DFT results

bare Ni(111) surface, ordered monolayer of the alkyne C20H38 (R-C≡CH → RCC* + ½ H2, R = octadecyl), coverage 3.85 molecules nm⁻², 1 per surface cell / optB88-vdW on rev-vdW-DF2 geometries (remark: this kind of calculation missed its lab check; such changes were mostly too negative; noisy by about 0.05 eV) / change in work function on coating -1.35 eV
bare Rh(111) surface, ordered monolayer of the alkyne C14H26 (R-C≡CH → RCC* + ½ H2, R = dodecyl), coverage 4.6 molecules nm⁻², 2 per surface cell / rev-vdW-DF2 (remark: this kind of calculation missed its lab check; such changes were mostly too negative) / change in work function on coating -1.46 eV
bare (110) surface of RuAl, ordered monolayer of the carboxylic acid C12H24O2 (R-COOH → RCOO* + ½ H2, R = undecyl), coverage 3.19 molecules nm⁻², 2 per surface cell / r2SCAN+rVV10 on rev-vdW-DF2 geometries (remark: this kind of calculation missed its lab check; r2SCAN+rVV10's magnetism here may be an artefact; such changes were mostly too negative) / change in work function on coating -1.22 eV
bare W(110), ordered monolayer of the carboxylic acid C11H5F17O2 (R-COOH → RCOO* + ½ H2, R = 1H,1H,2H,2H-perfluorodecyl), 2.36 molecules per nm², 1 per cell / optB88-vdW on rev-vdW-DF2 geometries (remark: this kind of calculation missed its lab check; such changes were mostly too negative; noisy by about 0.05 eV; a carboxylate has bent over, and binds through its carbon too) / change in work function on coating -0.05 eV
bare Au(111) surface, ordered monolayer of the carboxylic acid C12H22O2 (R-COOH → RCOO* + ½ H2, R = undec-10-enyl), coverage 5.49 molecules nm⁻², 2 per surface cell / BEEF-vdW on rev-vdW-DF2 geometries (remark: this kind of calculation missed its lab check; such changes were mostly too negative; without the herringbone reconstruction) / change in work function on coating -0.39 eV
bare monoclinic ZrO2(-111), ordered monolayer of the thiol C11H22S (R-SH → RS* + H*, R = undec-10-enyl, H* on a surface anion), 2.25 molecules per nm², 1 per cell / optB88-vdW on rev-vdW-DF2 geometries (remark: this kind of calculation missed its lab check; such changes were mostly too negative) / change in work function on coating (the step in the vacuum level, with no band bending) -0.66 eV
bare Ir(111) surface, ordered monolayer of the phosphonic acid C18H39O3P (R-PO(OH)2 → RPO3H* + ½ H2, R = octadecyl), coverage 5.24 molecules nm⁻², 1 per surface cell / BEEF-vdW on rev-vdW-DF2 geometries (remark: this kind of calculation missed its lab check; such changes were mostly too negative) / change in work function on coating -2.54 eV
pristine anatase TiO<sub>2</sub>(101), ordered monolayer of the carboxylic acid C7HF5O2 (R-COOH → RCOO* + H*, R = pentafluorophenyl, H* on a surface anion), coverage 2.07 molecules nm⁻², 2 per surface cell / r2SCAN+rVV10 on rev-vdW-DF2 geometries (remark: this kind of calculation missed its lab check; such changes were mostly too negative) / change in work function on coating (the step in the vacuum level, with no band bending) -0.57 eV
bare Ag(111) surface, ordered monolayer of the carboxylic acid C3H6O2 (R-COOH → RCOO* + ½ H2, R = ethyl), coverage 5.56 molecules nm⁻², 2 per surface cell / optB88-vdW on rev-vdW-DF2 geometries (remark: this kind of calculation missed its lab check; such changes were mostly too negative; noisy by about 0.05 eV) / change in work function on coating -0.20 eV
bare Nb(110) surface, ordered monolayer of the amine C8H19N (R-NH2 → RNH2*, R = octyl), coverage 3.72 molecules nm⁻², 2 per surface cell / r2SCAN+rVV10 on rev-vdW-DF2 geometries (remark: this kind of calculation missed its lab check; such changes were mostly too negative) / change in work function on coating -2.49 eV
bare Ta(110) surface, ordered monolayer of the alcohol C12H26O (R-OH → RO* + ½ H2, R = dodecyl), coverage 4.35 molecules nm⁻², 1 per surface cell / rev-vdW-DF2 (remark: this kind of calculation missed its lab check; such changes were mostly too negative) / change in work function on coating -2.30 eV
bare ZnO(10-10) in the wurtzite structure, ordered monolayer of the thiol C11H25NS (R-SH → RS* + H*, R = 11-aminoundecyl, H* on a surface anion), coverage 3.98 molecules nm⁻², 2 per surface cell / rev-vdW-DF2 (remark: this kind of calculation missed its lab check; such changes were mostly too negative) / change in work function on coating (the step in the vacuum level, with no band bending) -0.30 eV